Simulation summary

Q: What does DFT (PBEsol) give for HfZrTiO6 (space group P3m1)?
A: The CBM effective mass is 1.53 m_0.

Task: estimate the DFT (PBE) result for Pb3SnTe4 (space group P4/mmm).
Answer: CBM effective mass 0.13 m_0

Task: estimate the vdW-DF-cx result for Sc3In2N5 (space group R-3m).
Answer: CBM effective mass 0.59 m_0

Task: estimate the rev-vdW-DF2 result for GeBi2Sb2Te7 (space group P-3m1) (-1.2% biaxial strain in the (0001) plane) (remark: doubtful).
Answer: CBM effective mass 0.11 m_0